Task: estimate the PBEsol ΔSCF on r2SCAN+rVV10 geometries result for an F atom (bonded to 3 La of the surface; F-surface La 2.38 to 2.65 Å) of reacted hexafluorobutadiene (split into 3 × F (on La) and C4F3 (on La and O)) on clean hexagonal La₂O₃(0001) (areal coverage of 0.83 per square nanometer) (remark: not checked against measurements; other products may be lower; a little less sure, as it converged slowly).
Answer: core-level F 1s binding-energy shift (relative to F bonded to C in gaseous C4F6, F-C 1.31 Å) -5.86 eV

Task: estimate the (RPA+rSE)@PBEsol//r2SCAN+rVV10 result for the reaction O(surface) + 2 HCl(g) → 2 Cl(surface) + H2O(g) on α-quartz SiO₂(0001) after exchange of 0.7 O/nm² for Cl at a Cl:O ratio of 2:1, starting from the bare siloxane termination (surface unit cell of 1.44 nm²) (remark: not checked against measurements; a rebuilt layer, which a real surface needn't reach).
Answer: mean reaction energy (from zero up to this coverage) 0.24 eV